Calculated properties

Pd4La2Sb3As in P-4m2, tetragonal, neutral Vac_La, cell size N_atoms = 30 by r2SCAN+SOC -> density of states within about 0.4 eV of the Fermi level 0.444 states/eV per atom
ZnTi2N in P63/mmc, hexagonal, Sb_Zn, 1/8 substitution by PBEsol -> density of states within about 0.4 eV of the Fermi level 0.479 states/eV per atom
VIr3 in Pm-3m, As substituting for Ir, 4.17% As by MVS -> density of states within about 0.4 eV of the Fermi level 0.728 states/eV per atom
PdTi2N in P63/mmc, hexagonal, neutral Pd_i, cell size N_atoms = 32 by r2SCAN -> density of states within about 0.4 eV of the Fermi level 0.688 states/eV per atom
BaSi2 in P6/mmm, hexagonal, Ni_Si, 1/24 substitution by mTASK -> density of states within about 0.4 eV of the Fermi level 0.368 states/eV per atom
BiBaO3 in P-1, triclinic, Pb_Bi (site 2 of 2), 1/6 substitution by r2SCAN -> density of states within about 0.4 eV of the Fermi level 0.111 states/eV per atom
Zn4CoZr in Pmma, orthorhombic, neutral Zn_Co, cell size N_atoms = 24 by r2SCAN -> density of states within about 0.4 eV of the Fermi level 0.447 states/eV per atom
GeSi4C4Sn in Cm, neutral C-on-Si antisite (4-fold site), 30-atom cell by LDA (remark: doubtful: the cells may differ in a second way, such as a distortion that only some of them made, so their differences needn't come from the stated change) -> density of states within about 0.4 eV of the Fermi level 0.102 states/eV per atom
Co2IrRu2 in Cm, monoclinic by LDA -> density of states within about 0.4 eV of the Fermi level 1.383 states/eV per atom, spin polarisation near the Fermi level -3.11 %, largest spin moment on one atom 0.914 μB
Ni2Si in I4/mmm by optB88-vdW -> density of states within about 0.4 eV of the Fermi level 0.555 states/eV per atom
Ta4W3Mo4 in C2/m, neutral W vacancy (next to 3 Mo, 3 Ta and 2 W), 44-atom cell by HSE06 -> density of states within about 0.4 eV of the Fermi level 0.515 states/eV per atom
Sn3In2Mg3 in P-1, triclinic, Bi_Sn (next to 4 In, 6 Mg and 2 Sn), 1/12 substitution by r2SCAN (remark: doubtful: it relaxed to a cell whose proportions differ from the given one's by over 8%) -> density of states within about 0.4 eV of the Fermi level 0.375 states/eV per atom
Ga2Pt7Ba3 in C2/m, monoclinic by BEEF-vdW -> density of states within about 0.4 eV of the Fermi level 0.386 states/eV per atom
AuPd in C2/m, monoclinic, neutral Au_Pd, cell size N_atoms = 36 by vdW-DF3-opt1 (remark: doubtful: the average over energy may be far from the value at the Fermi level itself, and can even change the other way) -> density of states within about 0.4 eV of the Fermi level 0.871 states/eV per atom
HfSc4N5 in Immm, orthorhombic, B_N (site 3 of 3), with 20% boron by WC -> density of states within about 0.4 eV of the Fermi level 0.301 states/eV per atom
Nb8As3P5 in Pmm2, orthorhombic, Ta_Nb (site 8 of 8), with 12.5% tantalum by HSEsol -> density of states within about 0.4 eV of the Fermi level 0.157 states/eV per atom
AuCaBa2 in R3m, rhombohedral, neutral O_i, cell size N_atoms = 28 by BEEF-vdW -> density of states within about 0.4 eV of the Fermi level 1.063 states/eV per atom
Zr4N3 in I4/mmm, tetragonal, neutral N_i, cell size N_atoms = 35 by r2SCAN -> density of states within about 0.4 eV of the Fermi level 0.399 states/eV per atom
Ag2MgBa3 in P4/mmm, tetragonal, Pt_Ag, 1/8 substitution by HSEsol -> density of states within about 0.4 eV of the Fermi level 0.755 states/eV per atom
CaCu4Si3 in P4/mmm, Pb substituting for Si (5-fold site), 1 in 12 by PBEsol -> density of states within about 0.4 eV of the Fermi level 0.344 states/eV per atom
Au7Ag3 in C2/m, Cd substituting for Ag (next to 2 Ag and 10 Au), 6.67% Cd by r2SCAN -> density of states within about 0.4 eV of the Fermi level 0.251 states/eV per atom
Co4Fe3 in R-3m, rhombohedral, neutral Vac_Fe (next to 7 Co and 1 Fe), cell size N_atoms = 28 by HISS -> density of states within about 0.4 eV of the Fermi level 0.168 states/eV per atom, spin polarisation near the Fermi level 8.80 %, net spin moment of the cell 63.38 μB, largest spin moment on one atom 3.347 μB
BaAuP in P63/mmc, Sn substituting for P, 25% Sn by LDA -> density of states within about 0.4 eV of the Fermi level 0.278 states/eV per atom
SnZnRh in F-43m, cubic by SOGGA -> density of states within about 0.4 eV of the Fermi level 0.466 states/eV per atom
Al4PdY5 in P4/mmm, tetragonal, neutral Vac_Y (site 1 of 3), cell size N_atoms = 40 by HISS -> density of states within about 0.4 eV of the Fermi level 0.410 states/eV per atom
Zr5C4O in C2/m, monoclinic, Si_C (site 1 of 2), 1/12 substitution by BEEF-vdW -> density of states within about 0.4 eV of the Fermi level 0.302 states/eV per atom
Al3Ti in C2/m, monoclinic, Zr_Ti, 1/9 substitution by r2SCAN -> density of states within about 0.4 eV of the Fermi level 0.499 states/eV per atom
Rh12Ce4Si in Im-3m, cubic, neutral Vac_Rh (12-fold site), cell size N_atoms = 34 by HSE06 -> density of states within about 0.4 eV of the Fermi level 0.646 states/eV per atom
TiRh4Al5 in P4/mmm, neutral Al vacancy (site 2 of 3), 40-atom cell by PBEsol -> density of states within about 0.4 eV of the Fermi level 0.379 states/eV per atom
Mn4UP2 in P42/mnm, tetragonal, neutral Vac_U, cell size N_atoms = 28 by PBEsol (remark: doubtful) -> density of states within about 0.4 eV of the Fermi level 1.281 states/eV per atom, spin polarisation near the Fermi level -4.54 %, net spin moment of the cell 0.838 μB, largest spin moment on one atom 1.117 μB
AlAuSc in P-62c, hexagonal by rVV10 -> density of states within about 0.4 eV of the Fermi level 0.471 states/eV per atom
Al7AuLa2 in P4mm, tetragonal, Si_Al (site 2 of 5), 1/28 substitution by r2SCAN+SOC -> density of states within about 0.4 eV of the Fermi level 0.383 states/eV per atom